Relaxed structures from a DFT study of PtF6 adsorbed on Si-terminated PtSi(011) (axes b < a < c) precovered with 3.8 CH3 per nm²

They can include metastable forms and reference structures, such as a clean host or a free molecule. Learned potentials proposed many of the starting structures, and made any amorphous part.

A slab (C6F6H18Pt49Si48, net moment 0.2 μB), relaxed in rev-vdW-DF2 with the first 48 atoms held:
127
Lattice="13.2958 0 0 -5.9615 11.8844 0 0 0 25" pbc="T T F"
Si 6.135 1.099 6
Si 12.101 1.52 6
Si 1.321 4.07 6
Si 7.286 4.491 6
Si -3.494 7.041 6
Si 2.472 7.462 6
Si 4.988 10.012 6
Si -2.342 10.433 6
Pt 3.877 0.831 6.859
Pt 8.06 2.352 6.859
Pt -0.938 3.802 6.859
Pt 3.245 5.323 6.859
Pt 7.544 6.773 6.859
Pt -1.569 8.294 6.859
Pt 2.729 9.744 6.859
Pt 6.912 11.265 6.859
Pt 10.164 0.376 7.21
Pt 1.167 1.826 7.21
Pt 5.35 3.347 7.21
Pt 9.648 4.797 7.21
Pt 0.535 6.318 7.21
Pt 4.834 7.768 7.21
Pt -4.279 9.289 7.21
Pt 0.019 10.739 7.21
Si 7.906 0.108 8.069
Si 10.422 2.658 8.069
Si 3.091 3.079 8.069
Si 5.607 5.629 8.069
Si -1.723 6.051 8.069
Si 0.793 8.601 8.069
Si 6.758 9.022 8.069
Si -4.021 11.572 8.069
Si 4.608 0.151 9.099
Si 7.124 2.701 9.099
Si -0.206 3.122 9.099
Si 2.31 5.672 9.099
Si 8.275 6.093 9.099
Si -2.505 8.643 9.099
Si 3.461 9.065 9.099
Si 5.977 11.615 9.099
Pt 0.567 0.984 9.958
Pt 4.866 2.433 9.958
Pt 9.049 3.955 9.958
Pt 0.051 5.405 9.958
Pt 4.234 6.926 9.958
Pt 8.533 8.376 9.958
Pt -0.58 9.897 9.958
Pt 3.719 11.347 9.958
Pt 2.125 3.448 10.244
Pt 6.349 4.937 10.248
Pt 1.552 7.895 10.247
Pt 6.944 0.468 10.276
Pt 11.188 1.952 10.261
Pt -2.691 6.409 10.257
Pt 5.787 9.39 10.278
Pt -3.262 10.865 10.25
Si 2.861 1.294 11.062
Si 8.946 1.649 11.074
Si -1.954 4.263 11.093
Si 4.099 4.628 11.139
Si 6.501 7.242 11.072
Si -0.689 7.576 11.069
Si 1.711 10.203 11.067
Si 7.796 10.556 11.081
Si -0.441 1.191 12.297
Si 5.522 1.585 12.284
Si 8.053 4.144 12.292
Si 0.717 4.581 12.311
Si 3.245 7.138 12.287
Si 9.197 7.568 12.301
Si -1.586 10.088 12.283
Si 4.393 10.519 12.289
Pt 1.576 2.374 12.982
Pt 5.694 3.889 12.958
Pt 10.03 5.35 13.044
Pt 0.887 6.897 13.002
Pt -3.929 9.879 13.033
Pt 3.574 0.371 13.132
Pt 10.512 0.952 13.053
Pt 7.252 6.335 13.095
Pt 5.232 8.306 13.091
Pt 2.439 9.323 13.148
Pt 0.399 11.272 13.07
Pt 7.827 1.86 13.154
Pt -1.234 3.365 13.173
Pt -1.799 7.803 13.152
Pt 6.685 10.791 13.161
Pt 3.075 4.873 13.259
Si 1.307 0.153 14.123
Si 3.841 2.657 14.097
Si 9.791 3.109 14.145
Si 7.487 8.639 14.11
Si 0.167 9.019 14.079
Si 2.656 11.618 14.084
Si -1.015 5.67 14.162
Si 4.87 6.237 14.403
F 1.936 4.708 15.369
F 3.626 6.992 15.408
H 6.964 5.665 15.679
F -0.085 9.132 15.665
F 2.891 11.473 15.671
C 4.156 2.377 15.927
C 5.884 5.666 15.907
C 7.879 8.434 15.939
C 0.944 0.413 15.956
C 9.431 3.216 15.986
C -0.866 5.596 16.028
H 5.231 2.213 16.097
H 8.561 7.587 16.105
H 13.206 0.125 16.195
H 1.083 1.472 16.221
H 8.531 3.819 16.175
H 5.603 4.638 16.172
H 3.613 1.49 16.282
H 8.372 9.347 16.302
H 9.268 2.204 16.386
H -0.42 4.655 16.378
H -0.225 6.42 16.378
H 3.813 3.251 16.506
H 10.282 3.671 16.513
H -1.872 5.722 16.458
H 6.958 8.277 16.518
H -4.331 11.687 16.564
H 5.688 6.316 16.774
Pt 2.69 5.796 16.859
F 1.792 4.661 18.103
F 3.481 6.864 18.234

A slab (C6F6H18Pt49Si48), relaxed in rev-vdW-DF2 with the first 48 atoms held:
127
Lattice="13.2958 0 0 -5.9615 11.8844 0 0 0 25" pbc="T T F"
Si 6.135 1.099 6
Si 12.101 1.52 6
Si 1.321 4.07 6
Si 7.286 4.491 6
Si -3.494 7.041 6
Si 2.472 7.462 6
Si 4.988 10.012 6
Si -2.342 10.433 6
Pt 3.877 0.831 6.859
Pt 8.06 2.352 6.859
Pt -0.938 3.802 6.859
Pt 3.245 5.323 6.859
Pt 7.544 6.773 6.859
Pt -1.569 8.294 6.859
Pt 2.729 9.744 6.859
Pt 6.912 11.265 6.859
Pt 10.164 0.376 7.21
Pt 1.167 1.826 7.21
Pt 5.35 3.347 7.21
Pt 9.648 4.797 7.21
Pt 0.535 6.318 7.21
Pt 4.834 7.768 7.21
Pt -4.279 9.289 7.21
Pt 0.019 10.739 7.21
Si 7.906 0.108 8.069
Si 10.422 2.658 8.069
Si 3.091 3.079 8.069
Si 5.607 5.629 8.069
Si -1.723 6.051 8.069
Si 0.793 8.601 8.069
Si 6.758 9.022 8.069
Si -4.021 11.572 8.069
Si 4.608 0.151 9.099
Si 7.124 2.701 9.099
Si -0.206 3.122 9.099
Si 2.31 5.672 9.099
Si 8.275 6.093 9.099
Si -2.505 8.643 9.099
Si 3.461 9.065 9.099
Si 5.977 11.615 9.099
Pt 0.567 0.984 9.958
Pt 4.866 2.433 9.958
Pt 9.049 3.955 9.958
Pt 0.051 5.405 9.958
Pt 4.234 6.926 9.958
Pt 8.533 8.376 9.958
Pt -0.58 9.897 9.958
Pt 3.719 11.347 9.958
Pt 6.936 0.47 10.257
Pt 11.183 1.954 10.278
Pt 2.122 3.446 10.267
Pt 6.366 4.928 10.265
Pt -2.693 6.411 10.269
Pt 1.546 7.893 10.254
Pt 5.793 9.382 10.264
Pt -3.266 10.87 10.265
Si 1.71 10.204 11.047
Si 2.84 1.301 11.085
Si 8.937 1.65 11.065
Si -1.967 4.269 11.095
Si 4.126 4.609 11.09
Si 6.516 7.237 11.086
Si -0.698 7.58 11.081
Si 7.789 10.555 11.086
Si -0.447 1.192 12.307
Si 5.478 1.638 12.299
Si 8.039 4.174 12.297
Si 0.687 4.582 12.303
Si 3.243 7.114 12.303
Si 9.174 7.56 12.307
Si -1.631 10.112 12.272
Si 4.393 10.52 12.271
Pt 0.887 6.895 13.029
Pt 0.371 11.301 13.023
Pt 10.492 0.945 13.087
Pt 7.798 1.884 13.127
Pt 1.533 2.385 13.067
Pt 5.685 3.937 13.067
Pt 10.021 5.363 13.081
Pt 5.217 8.322 13.06
Pt 2.427 9.315 13.132
Pt -3.954 9.867 13.064
Pt 3.543 0.401 13.16
Pt -1.265 3.366 13.178
Pt 3.003 4.834 13.169
Pt 7.226 6.342 13.168
Pt -1.804 7.822 13.186
Pt 6.676 10.789 13.169
Si 0.148 9.053 14.003
Si 2.62 11.616 13.998
Si 1.285 0.147 14.156
Si 3.801 2.701 14.163
Si 9.758 3.114 14.152
Si -1.013 5.676 14.157
Si 4.949 6.082 14.164
Si 7.46 8.64 14.156
F -0.01 9.273 15.664
F 2.745 11.413 15.663
C 0.937 0.331 16.001
C 4.164 2.415 15.983
C 9.313 3.239 15.974
C -0.595 5.504 15.981
C 4.571 6.306 15.989
C 7.788 8.413 15.997
H 4.794 1.521 16.127
H 8.404 3.847 16.098
H 0.237 4.797 16.115
H 3.957 7.207 16.148
H 0.558 1.341 16.211
H 8.254 7.436 16.19
H 7.521 11.487 16.34
H 9.125 2.238 16.392
H 4.698 3.28 16.402
H 4.022 5.44 16.385
H -0.293 6.482 16.388
H 8.466 9.197 16.365
H 3.222 2.278 16.536
H 10.133 3.708 16.538
H -1.465 5.141 16.547
H 1.869 0.172 16.566
H 5.512 6.411 16.551
H 6.838 8.473 16.55
F 2.575 8.747 16.822
Pt 1.399 10.3 16.995
F 0.219 11.856 17.004
F 2.56 11.127 18.25
F 0.311 9.385 18.252

A slab (C6F6H18Pt49Si48), relaxed in rev-vdW-DF2 with the first 48 atoms held:
127
Lattice="13.2958 0 0 -5.9615 11.8844 0 0 0 25" pbc="T T F"
Si 6.135 1.099 6
Si 12.101 1.52 6
Si 1.321 4.07 6
Si 7.286 4.491 6
Si -3.494 7.041 6
Si 2.472 7.462 6
Si 4.988 10.012 6
Si -2.342 10.433 6
Pt 3.877 0.831 6.859
Pt 8.06 2.352 6.859
Pt -0.938 3.802 6.859
Pt 3.245 5.323 6.859
Pt 7.544 6.773 6.859
Pt -1.569 8.294 6.859
Pt 2.729 9.744 6.859
Pt 6.912 11.265 6.859
Pt 10.164 0.376 7.21
Pt 1.167 1.826 7.21
Pt 5.35 3.347 7.21
Pt 9.648 4.797 7.21
Pt 0.535 6.318 7.21
Pt 4.834 7.768 7.21
Pt -4.279 9.289 7.21
Pt 0.019 10.739 7.21
Si 7.906 0.108 8.069
Si 10.422 2.658 8.069
Si 3.091 3.079 8.069
Si 5.607 5.629 8.069
Si -1.723 6.051 8.069
Si 0.793 8.601 8.069
Si 6.758 9.022 8.069
Si -4.021 11.572 8.069
Si 4.608 0.151 9.099
Si 7.124 2.701 9.099
Si -0.206 3.122 9.099
Si 2.31 5.672 9.099
Si 8.275 6.093 9.099
Si -2.505 8.643 9.099
Si 3.461 9.065 9.099
Si 5.977 11.615 9.099
Pt 0.567 0.984 9.958
Pt 4.866 2.433 9.958
Pt 9.049 3.955 9.958
Pt 0.051 5.405 9.958
Pt 4.234 6.926 9.958
Pt 8.533 8.376 9.958
Pt -0.58 9.897 9.958
Pt 3.719 11.347 9.958
Pt 6.936 0.47 10.257
Pt 11.183 1.954 10.278
Pt 2.122 3.446 10.267
Pt 6.367 4.929 10.265
Pt -2.693 6.411 10.269
Pt 1.546 7.893 10.254
Pt 5.793 9.382 10.264
Pt -3.266 10.87 10.265
Si 1.71 10.204 11.047
Si 2.84 1.301 11.084
Si 8.937 1.65 11.065
Si -1.967 4.269 11.095
Si 4.126 4.61 11.09
Si 6.516 7.237 11.087
Si -0.698 7.58 11.081
Si 7.789 10.556 11.085
Si -0.447 1.192 12.307
Si 5.478 1.638 12.299
Si 8.039 4.174 12.297
Si 0.686 4.583 12.303
Si 3.243 7.114 12.303
Si 9.174 7.56 12.308
Si -1.631 10.112 12.272
Si 4.393 10.52 12.271
Pt 0.887 6.895 13.029
Pt 0.371 11.301 13.023
Pt 10.492 0.946 13.087
Pt 7.798 1.884 13.127
Pt 1.533 2.385 13.066
Pt 5.685 3.937 13.067
Pt 10.021 5.363 13.082
Pt 5.217 8.321 13.061
Pt 2.427 9.315 13.133
Pt -3.955 9.868 13.064
Pt 3.543 0.401 13.16
Pt -1.265 3.366 13.178
Pt 3.003 4.834 13.168
Pt 7.226 6.342 13.169
Pt -1.803 7.822 13.186
Pt 6.676 10.789 13.169
Si 0.148 9.054 14.003
Si 2.62 11.616 13.997
Si 1.285 0.148 14.156
Si 3.801 2.7 14.162
Si 9.758 3.114 14.152
Si -1.012 5.675 14.157
Si 4.949 6.082 14.164
Si 7.46 8.64 14.156
F -0.011 9.276 15.664
F 2.745 11.416 15.663
C 0.936 0.334 16
C 4.165 2.409 15.981
C 9.31 3.237 15.973
C -0.592 5.503 15.981
C 4.569 6.296 15.99
C 7.792 8.413 15.996
H 4.813 1.529 16.12
H 8.394 3.834 16.095
H 0.246 4.803 16.112
H 0.644 1.37 16.223
H 3.984 7.216 16.157
H 8.349 7.481 16.174
H 7.457 11.554 16.323
H 9.135 2.235 16.393
H 4.679 3.283 16.41
H 3.986 5.446 16.371
H -0.299 6.483 16.39
H 8.389 9.251 16.383
H 3.225 2.248 16.531
H 10.123 3.718 16.537
H -1.459 5.131 16.547
H 6.837 8.372 16.541
H 1.846 0.088 16.571
H 5.509 6.361 16.559
F 2.579 8.744 16.807
Pt 1.405 10.297 16.994
F 0.227 11.853 17.017
F 2.573 11.115 18.248
F 0.323 9.375 18.252

A slab (C6F6H18Pt49Si48), relaxed in rev-vdW-DF2 with the first 48 atoms held:
127
Lattice="13.2958 0 0 -5.9615 11.8844 0 0 0 25" pbc="T T F"
Si 6.135 1.099 6
Si 12.101 1.52 6
Si 1.321 4.07 6
Si 7.286 4.491 6
Si -3.494 7.041 6
Si 2.472 7.462 6
Si 4.988 10.012 6
Si -2.342 10.433 6
Pt 3.877 0.831 6.859
Pt 8.06 2.352 6.859
Pt -0.938 3.802 6.859
Pt 3.245 5.323 6.859
Pt 7.544 6.773 6.859
Pt -1.569 8.294 6.859
Pt 2.729 9.744 6.859
Pt 6.912 11.265 6.859
Pt 10.164 0.376 7.21
Pt 1.167 1.826 7.21
Pt 5.35 3.347 7.21
Pt 9.648 4.797 7.21
Pt 0.535 6.318 7.21
Pt 4.834 7.768 7.21
Pt -4.279 9.289 7.21
Pt 0.019 10.739 7.21
Si 7.906 0.108 8.069
Si 10.422 2.658 8.069
Si 3.091 3.079 8.069
Si 5.607 5.629 8.069
Si -1.723 6.051 8.069
Si 0.793 8.601 8.069
Si 6.758 9.022 8.069
Si -4.021 11.572 8.069
Si 4.608 0.151 9.099
Si 7.124 2.701 9.099
Si -0.206 3.122 9.099
Si 2.31 5.672 9.099
Si 8.275 6.093 9.099
Si -2.505 8.643 9.099
Si 3.461 9.065 9.099
Si 5.977 11.615 9.099
Pt 0.567 0.984 9.958
Pt 4.866 2.433 9.958
Pt 9.049 3.955 9.958
Pt 0.051 5.405 9.958
Pt 4.234 6.926 9.958
Pt 8.533 8.376 9.958
Pt -0.58 9.897 9.958
Pt 3.719 11.347 9.958
Pt 6.953 0.457 10.228
Pt 1.544 7.903 10.244
Pt 5.788 9.389 10.243
Pt 11.183 1.951 10.26
Pt 2.117 3.445 10.264
Pt 6.362 4.928 10.251
Pt -2.685 6.422 10.272
Pt -3.261 10.866 10.263
Si 2.838 1.3 11.073
Si 8.938 1.637 11.061
Si -1.964 4.27 11.075
Si 4.113 4.628 11.087
Si 6.518 7.24 11.078
Si -0.704 7.606 11.099
Si 1.689 10.188 11.141
Si 7.79 10.554 11.074
Si -0.457 1.172 12.301
Si 5.459 1.661 12.292
Si 8.06 4.191 12.276
Si 0.69 4.562 12.29
Si 3.205 7.155 12.324
Si 9.202 7.568 12.312
Si -1.597 10.116 12.298
Si 4.331 10.499 12.323
Pt 0.856 6.858 12.932
Pt 10.47 0.941 13.047
Pt 5.696 3.948 13.033
Pt 5.236 8.307 12.987
Pt -3.947 9.868 13.041
Pt 0.347 11.403 12.96
Pt 3.517 0.408 13.15
Pt 7.801 1.936 13.114
Pt 1.518 2.382 13.056
Pt -1.268 3.343 13.14
Pt 10.047 5.374 13.062
Pt 7.262 6.334 13.144
Pt 6.66 10.772 13.146
Pt 3.004 4.843 13.172
Pt -1.77 7.846 13.232
Pt 2.29 9.381 13.275
Si 1.267 0.132 14.139
Si 3.788 2.708 14.134
Si 9.768 3.127 14.123
Si -1.009 5.654 14.136
Si 4.979 6.085 14.134
Si 7.462 8.638 14.139
Si 2.556 11.687 14.068
Si 0.061 9.004 14.396
F 3.293 8.79 15.341
F -0.667 10.043 15.421
F 0.551 8.026 15.735
F 2.705 11.664 15.669
C 9.351 3.274 15.949
C -0.587 5.322 15.94
C 0.917 0.296 15.986
C 4.146 2.421 15.957
C 4.849 6.132 16.002
C 7.728 8.443 15.993
H 4.994 1.728 16.07
H 8.347 3.708 16.065
H 0.505 5.327 16.072
H 0.747 1.351 16.245
H 7.999 7.407 16.245
H -0.975 4.343 16.254
H 3.85 5.827 16.347
H 8.538 9.106 16.328
H 7.361 11.603 16.274
H 9.362 2.278 16.417
H 5.604 5.442 16.414
H 5.025 7.142 16.395
H 3.267 1.983 16.451
H 4.391 3.37 16.454
H 10.073 3.926 16.462
H 6.8 8.705 16.527
H -1.008 6.108 16.585
H -4.18 11.806 16.556
Pt 2.253 8.26 16.955
F 3.841 8.452 17.998
F 1.219 7.711 18.462

A slab (C6F6H18Pt49Si48), relaxed in rev-vdW-DF2 with the first 48 atoms held:
127
Lattice="13.2958 0 0 -5.9615 11.8844 0 0 0 25" pbc="T T F"
Si 6.135 1.099 6
Si 12.101 1.52 6
Si 1.321 4.07 6
Si 7.286 4.491 6
Si -3.494 7.041 6
Si 2.472 7.462 6
Si 4.988 10.012 6
Si -2.342 10.433 6
Pt 3.877 0.831 6.859
Pt 8.06 2.352 6.859
Pt -0.938 3.802 6.859
Pt 3.245 5.323 6.859
Pt 7.544 6.773 6.859
Pt -1.569 8.294 6.859
Pt 2.729 9.744 6.859
Pt 6.912 11.265 6.859
Pt 10.164 0.376 7.21
Pt 1.167 1.826 7.21
Pt 5.35 3.347 7.21
Pt 9.648 4.797 7.21
Pt 0.535 6.318 7.21
Pt 4.834 7.768 7.21
Pt -4.279 9.289 7.21
Pt 0.019 10.739 7.21
Si 7.906 0.108 8.069
Si 10.422 2.658 8.069
Si 3.091 3.079 8.069
Si 5.607 5.629 8.069
Si -1.723 6.051 8.069
Si 0.793 8.601 8.069
Si 6.758 9.022 8.069
Si -4.021 11.572 8.069
Si 4.608 0.151 9.099
Si 7.124 2.701 9.099
Si -0.206 3.122 9.099
Si 2.31 5.672 9.099
Si 8.275 6.093 9.099
Si -2.505 8.643 9.099
Si 3.461 9.065 9.099
Si 5.977 11.615 9.099
Pt 0.567 0.984 9.958
Pt 4.866 2.433 9.958
Pt 9.049 3.955 9.958
Pt 0.051 5.405 9.958
Pt 4.234 6.926 9.958
Pt 8.533 8.376 9.958
Pt -0.58 9.897 9.958
Pt 3.719 11.347 9.958
Pt 6.94 0.469 10.264
Pt 11.178 1.956 10.265
Pt 2.122 3.442 10.257
Pt 6.369 4.925 10.278
Pt -2.692 6.417 10.267
Pt 1.552 7.9 10.265
Pt 5.789 9.382 10.269
Pt -3.268 10.864 10.254
Si 2.857 1.291 11.047
Si 8.937 1.642 11.086
Si -1.974 4.272 11.085
Si 4.122 4.621 11.065
Si 6.514 7.24 11.095
Si -0.689 7.581 11.09
Si 1.702 10.208 11.087
Si 7.783 10.551 11.081
Si -0.484 1.198 12.272
Si 5.54 1.607 12.271
Si 8.034 4.163 12.307
Si 0.663 4.609 12.299
Si 3.225 7.145 12.297
Si 9.168 7.553 12.303
Si -1.571 10.085 12.303
Si 4.359 10.531 12.307
Pt 1.518 2.388 13.023
Pt -3.928 9.866 13.029
Pt 3.574 0.402 13.132
Pt 10.489 0.954 13.064
Pt 5.677 3.917 13.087
Pt 2.983 4.855 13.127
Pt 10.015 5.356 13.067
Pt 0.871 6.908 13.067
Pt 5.206 8.334 13.081
Pt 0.403 11.293 13.06
Pt 7.824 1.876 13.169
Pt -1.271 3.372 13.161
Pt 7.216 6.337 13.179
Pt -1.812 7.805 13.169
Pt 2.411 9.313 13.168
Pt 6.678 10.793 13.186
Si 1.295 0.14 14.003
Si 3.767 2.703 13.998
Si 9.766 3.119 14.156
Si -1.013 5.672 14.163
Si 4.944 6.085 14.152
Si 7.469 8.647 14.157
Si 0.135 9.054 14.164
Si 2.645 11.611 14.156
F 1.136 0.361 15.664
F 3.891 2.5 15.663
C 9.419 3.302 16.001
C -0.65 5.385 15.982
C 4.497 6.21 15.973
C 7.888 8.476 15.981
C -0.244 9.276 15.989
C 2.974 11.384 15.997
H -0.006 4.501 16.124
H 3.585 6.813 16.096
H 8.725 7.774 16.113
H 9.066 4.321 16.216
H -0.842 10.187 16.151
H 3.467 10.419 16.186
H 8.649 2.593 16.335
H 9.59 0.3 16.371
H 4.316 5.209 16.393
H -0.132 6.257 16.407
H -0.812 8.419 16.38
H 8.184 9.455 16.389
H -1.59 5.23 16.533
H 5.314 6.686 16.537
H 7.021 8.106 16.547
H 2.021 11.415 16.548
H 10.346 3.117 16.567
H 0.698 9.359 16.554
F -2.241 11.715 16.817
Pt 2.546 1.385 16.995
F 1.368 2.942 17.009
F 3.71 2.209 18.25
F 1.459 0.468 18.252
